DFT results

Crystal & Space group & System & Method & Remark & Result \\
\hline
Mg$_{3}$Hg$_{3}$Se$_{2}$S$_{4}$ & #8 & - & LDA & - & electron effective mass m* 0.10 m_0 \\
Pd$_{4}$Ni & #139 & uniaxially strained by -2% along [110] & PBEsol & without LO-TO splitting & ω$_{max}$(Γ) 249 1/cm \\
BaHBrCl & #6 & - & PET-OMat-S (machine-learned potential) & - & K$_{0}$ 26 GPa \\
In2MnCdF6 & Fm-3m & - & r2SCAN & not the ground state & volume 16.1 Å³/atom \\
SrZnPdGe$_{2}$ & #119 & keeping the SrMgPdGe$_{2}$ lattice & BLYP & - & density of electronic states g(E) within roughly 0.2 eV on either side of the Fermi level 0.419 states/eV per atom \\
Zr$_{5}$Al & #65 & keeping the Zr$_{5}$In lattice & PBEsol & - & lowest zone-center optical phonon frequency (negative if imaginary) 87.98 1/cm \\
M-type LuTaO4 & C2/c & - & r²SCAN+D3(BJ)-ATM & doubtful: it includes the strain energy of another functional's geometry & formation energy -3.55 eV/atom \\
Nb2V3Fe & R-3m & +1.5% biaxial strain in the (0001) plane & HSE06 & doubtful: the k-mesh, or the interpolation on it, may be too coarse & density of electronic states g(E) within roughly 0.2 eV on either side of the Fermi level 0.445 states/eV per atom \\
Sb4SeTe5 & C2/m & - & r2SCAN & - & density of electronic states g(E) within roughly 0.2 eV on either side of the Fermi level 0.193 states/eV per atom \\
Na$_{2}$NiSnTe$_{4}$ & #82 & - & HSE06 & - & electron effective mass m* 0.43 m_0 \\
LuAuO$_{2}$ & #194 & - & r²SCAN+D3(BJ) & - & static dielectric constant 11.2 \\
Hf$_{3}$WO$_{8}$ & #71 & - & r2SCAN & - & lowest zone-center optical phonon frequency (negative if imaginary) 46.90 1/cm \\